Computed values

Compound; Symmetry; Case; Functional; Result; experiment
monoclinic Li3LaPt2 intermetallic; C2/m, No. 12; (311) slab; r²SCAN; surface formation energy 0.81 J/m2; -
Ni2TiSn; Fm-3m; -; r²SCAN; "D_calc 8.45 g cm⁻³; energy relative to the most stable decomposition products 56 meV atom⁻¹; E_coh 4.74 eV per atom; total DOS at the Fermi energy 0.58 per eV per atom"; density = 8.35 g/cm³ (AlCu2Mn type, powder, X-ray density)